Computed values

formula  symmetry  case  functional  remark  result
BaZnOTe  P6_3mc  -  r2SCAN  -  me* 0.21 mₑ
Sn2GeSe3  P3m1  (11-20) in-plane biaxial strain of +0.8%  PBEsol  without LO-TO splitting  highest Γ-point phonon frequency 171 cm⁻¹
KIn2  Imma  -  HSE06  without LO-TO splitting  highest Γ-point phonon frequency 128 cm⁻¹
GaBr2I  C2/m  -  r²SCAN+D3(BJ)  -  calculated smallest direct gap 3.216 eV
FrBe2BO3F2  R32  -  r2SCAN  -  atomic volume 14 Å3/atom
KYSe2  R-3m  -  TASK  -  calculated band gap 3.2 eV
CuPdP  F-43m  -  vdW-DF-cx  -  ΔEf -0.2 eV/atom
K2Li2TiTe4  C222  -  PBEsol  doubtful  average electronic part of the relative permittivity 5.764; long-wavelength refractive index n∞ averaged over polarisation directions 2.401